Computed values

Task: estimate the PET-MAD-S 1.6 (machine-learned potential) result for orthorhombic CdLaCsN2 (space group Cmc21) (remark: without LO-TO splitting).
Answer: highest Γ-point phonon frequency 498 cm^-1

Q: What does MACE-MPA-0 (machine-learned potential) give for tetragonal CuScP2 (space group P4/nmm) (remark: without LO-TO splitting)?
A: The highest Γ-point phonon frequency is 287 cm^-1.

Q: What does EAM (force field) give for hexagonal AgCo (space group P-6m2) (remark: without LO-TO splitting)?
A: The highest Γ-point phonon frequency is 237 cm^-1.

Q: What does rigid-ion Morse (force field) give for Al4GeO8 (space group C2/m) (remark: without LO-TO splitting)?
A: The highest Γ-point phonon frequency is 953 cm^-1.

Task: estimate the DFT-PBE result for orthorhombic CuNiIrRu (space group Pmm2) (remark: without LO-TO splitting).
Answer: highest Γ-point phonon frequency 239 cm^-1

Q: What does MACE-MPA-0 (machine-learned potential) give for rhombohedral TiKSe2 (space group R3m) (remark: without LO-TO splitting)?
A: The highest Γ-point phonon frequency is 225 cm^-1.

Q: What does DFT-PBEsol give for orthorhombic Sn2CuAu (space group Pnnm) (remark: without LO-TO splitting)?
A: The highest Γ-point phonon frequency is 216 cm^-1.

Task: estimate the PET-MAD-S 1.6 (machine-learned potential) result for monoclinic Ru4HfSrSi4 (space group C2/m) (remark: without LO-TO splitting).
Answer: highest Γ-point phonon frequency 417 cm^-1

Task: estimate the SevenNet-0+D3(BJ) (machine-learned potential) result for HfSnS2Se2 (space group Pm) (remark: without LO-TO splitting).
Answer: highest Γ-point phonon frequency 292 cm^-1

Task: estimate the SevenNet-0 (machine-learned potential) result for tetragonal SnPb3SeTe3 (space group P4/mmm) (remark: without LO-TO splitting).
Answer: highest Γ-point phonon frequency 112 cm^-1

Q: What does SevenNet-l3i5 (machine-learned potential) give for Pt2GeSi (space group P21/m) (remark: without LO-TO splitting)?
A: The highest Γ-point phonon frequency is 350 cm^-1.

Q: What does PET-OMAD-S+D3(BJ) (machine-learned potential) give for TiSiC2 (space group P3m1) (remark: without LO-TO splitting)?
A: The highest Γ-point phonon frequency is 839 cm^-1.

Task: estimate the DFT-PBE result for Ga4AlAs4Sb (space group Imm2) (remark: without LO-TO splitting).
Answer: highest Γ-point phonon frequency 355 cm^-1

Task: estimate the PBE+D4 result for rhombohedral InSbSe3 (space group R3m) (remark: without LO-TO splitting).
Answer: highest Γ-point phonon frequency 207 cm^-1

Q: What does PET-OMAD-S+D3(BJ) (machine-learned potential) give for tetragonal InScN2 (space group P4/mmm) (remark: without LO-TO splitting)?
A: The highest Γ-point phonon frequency is 536 cm^-1.

Q: What does SevenNet-l3i5+D3(BJ) (machine-learned potential) give for rhombohedral InZnScO4 (space group R3m) (remark: without LO-TO splitting)?
A: The highest Γ-point phonon frequency is 602 cm^-1.

Q: What does PET-OMAD-S (machine-learned potential) give for tetragonal ZnHf4Si (space group I422) (remark: without LO-TO splitting)?
A: The highest Γ-point phonon frequency is 309 cm^-1.

Task: estimate the PBE+D3(BJ) result for monoclinic SnZrS4 (space group P2/m) (remark: without LO-TO splitting).
Answer: highest Γ-point phonon frequency 329 cm^-1

Q: What does DFT-PBEsol give for tetragonal NiCo2Fe (space group P4/mmm) (remark: without LO-TO splitting)?
A: The highest Γ-point phonon frequency is 283 cm^-1.

Q: What does PET-OMat-S (machine-learned potential) give for trigonal SrBa2Si6 (space group P-3m1) (remark: without LO-TO splitting)?
A: The highest Γ-point phonon frequency is 404 cm^-1.

Q: What does SevenNet-l3i5 (machine-learned potential) give for orthorhombic TiZrSi2 (space group Pmc21) (remark: without LO-TO splitting)?
A: The highest Γ-point phonon frequency is 417 cm^-1.

Task: estimate the SevenNet-0 (machine-learned potential) result for trigonal LuYLa2O6 (space group P3m1) (remark: without LO-TO splitting).
Answer: highest Γ-point phonon frequency 552 cm^-1

Task: estimate the DFT-PBE result for trigonal Cd6Te5Se (space group P31m) (remark: without LO-TO splitting).
Answer: highest Γ-point phonon frequency 161 cm^-1

Task: estimate the PET-OMAD-S+D3(BJ) (machine-learned potential) result for orthorhombic Sc3Lu2N5 (space group Immm) (remark: without LO-TO splitting).
Answer: highest Γ-point phonon frequency 639 cm^-1